Calculated properties

Within r²SCAN, AgLi2AsS4 [I-42m] is found to have a calculated energy gap of 1.73 eV.
Al2Nb3 [I4/mmm] was studied in r²SCAN, where its calculated energy gap equals 0.00 eV.
Within HSE06, rocksalt PbPo (remark: without spin-orbit coupling) is found to have a calculated energy gap of 0.70 eV.
double perovskite Ba2MgWO6 [Fm-3m] was studied in r²SCAN, where its calculated energy gap equals 3.32 eV.
ordered Mg0.8Hg0.2O [C2/m] was studied in HSE06, where its calculated energy gap equals 2.84 eV.
Within r²SCAN+rVV10, ordered Hg0.5Zn0.5Se [R3m] is found to have a calculated energy gap of 0.23 eV.
Within HSE06, NaSi [C2/c] is found to have a calculated energy gap of 1.68 eV.
Within HSE06, MgCu2SiSeS3 [Cm] is found to have a calculated energy gap of 2.71 eV.
ScLiSi2O6 pyroxene [C2/c] was studied in HSE06, where its calculated energy gap equals 7.08 eV.
Within r²SCAN, Mg2KCs2F7 [I4/mmm] is found to have a calculated energy gap of 7.42 eV.
Within HSE06, In2MgCl4 [Pbam] is found to have a calculated energy gap of 2.22 eV.
Within r²SCAN, TiZn2ON2 [Cmc2_1] is found to have a calculated energy gap of 2.33 eV.